Calculated properties

Within transition-state theory on rev-vdW-DF2//r²SCAN+rVV10, the reaction RuCpEt(CO)2 → Ru(C5H5)Et(CO)* + CO (RuCpEt(CO)2 = dicarbonyl(cyclopentadienyl)(ethyl)ruthenium) on a-Si3N4 with 4.3 NH2/nm² and 4.3 NH/nm² (1.16 nm² cell, gas at 10 Pa) (remark: this method missed its lab check on sticking probabilities; an approximate top, which may be no true saddle; its edge-sharing tetrahedra may be unusually reactive; one patch of a glass that a learned potential made; the slab has a lower form; with estimated vibrations) is found to have a log10 of the net rate per site in s⁻¹ at 150 °C, for this reaction in the absence of competing ones of -18.4, a log10 of the net rate per site in s⁻¹ at 250 °C, for this reaction in the absence of competing ones of -15.0, a log10 of the net rate per site in s⁻¹ at 350 °C, for this reaction in the absence of competing ones of -12.6 and a log10 of the net rate per site in s⁻¹ at 450 °C, for this reaction in the absence of competing ones of -10.9. Within r²SCAN, Pbcn-phase HfO2 with Si substituting 6.25% of the cations (clamped to the polar phase's (001) plane at -1% biaxial strain, in its own lowest orientation, one quasi-random Hf30Si2O64 cell) (remark: not checked against measurements) is found to have a total energy relative to the ferroelectric orthorhombic (Pca2_1) film of 7.4 meV per formula unit. An F atom (bonded to Ta; F-Ta 1.83 Å) of intact adsorbed TaF5 on adsorbate-free Si(100) with buckled Si-Si dimers in a p(2×2) arrangement (coverage 0.85 per nm²) was studied in r²SCAN+rVV10 (remark: partly dissociated, with a bond stretched by over 18%), where its perpendicular height above the outermost heavy atom of the adsorbate-free substrate equals 3.2 Å. C_Sb in zincblende gallium antimonide (F-43m, #216) (charge -1, no free-carrier scattering, 1e20 defects/cm³) was studied in PBEsol (partly with r²SCAN force constants) + T-matrix and Boltzmann transport (remark: the same calculation in r2SCAN missed its lab check on dopants that give free carriers; the host's gap nearly or wholly closes in this functional), where its average phonon-defect scattering rate at 0.5 THz due to the mass difference only equals 0.052 ns⁻¹, its average phonon-defect scattering rate at 1 THz due to the mass difference only equals 0.94 ns⁻¹, its average phonon-defect scattering rate at 1.5 THz due to the mass difference only equals 8.7 ns⁻¹, its average phonon-defect scattering rate at 2 THz due to the mass difference only equals 33 ns⁻¹ and its average phonon-defect scattering rate at 3 THz due to the mass difference only equals 17 ns⁻¹. Si–O bond cleavage in Si(OSiH3)3-OH (SiO2 cluster model) by HF with HCl in aqueous solution (3 further explicit waters, etchant at 1 mol/L, its parts already together, associative path) was studied in PBE0-D3(BJ)/SMD//B3LYP-D4 (remark: this method missed its lab check), where its largest free energy barrier at 25 °C measured from the reactants or any preceding minimum equals 70.0 kJ mol⁻¹ and its log₁₀(k_TST/s⁻¹) per bond (25 °C, [preassociated etchant] = 1 M) equals 0.5. Si substituting for C close to the interface between SiO2 and 4H-SiC(11-20) (0.3 Å into the 4H-SiC from interface 2, at a site bonded to 1 O + 3 Si, Fermi level at the VBM of 4H-SiC, against Si and graphite) was studied in HSE (remark: one site in one model; includes a wider rearrangement of the stack; its depth differs with its charge; not checked against measurements), where its formation energy, charge state +2 equals -1.21 eV and its formation energy, charge state -1 equals 5.22 eV. the isolated neutral N–Tl diatomic system (lowest electronic state found, classical scattering by the repulsive part of the potential, N striking Tl at rest, by laboratory energy) was studied in scalar-relativistic r²SCAN (remark: not checked against measurements), where its nuclear stopping cross section per target atom at a projectile energy of 107 eV equals 39.2 eV Å², its nuclear stopping cross section per target atom at a projectile energy of 321 eV equals 70.7 eV Å², its nuclear stopping cross section per target atom at a projectile energy of 1069 eV equals 121 eV Å² and its nuclear stopping cross section per target atom at a projectile energy of 3206 eV equals 172 eV Å². Within r²SCAN, Si (Fd-3m) doped with 1.85 at.% substitutional As (9.2×10²⁰ cm⁻³) (periodic array of neutral dopants, at the undoped r2SCAN lattice, no spin-orbit coupling) (remark: not checked against measurements; the Fermi level is uncertain) is found to have an EF − EC of 0.259 eV.